Computed values

Br2 adsorbed on amorphous Al2O3 with 7.2 OH per nm², coverage 0.90 per nm², intact
functional: r2SCAN+rVV10
remark: one small patch, and a learned potential made the glass; the surface is metastable, as it has a lower form; a bond of the surface opens
shortest Br(adsorbate)-O(surface) bond length: 2.28 Å
shortest H-bond distance r(H···Br), surface O-H donor: 2.42 Å
largest change in Br–Br bond distance upon adsorption: 0.141 Å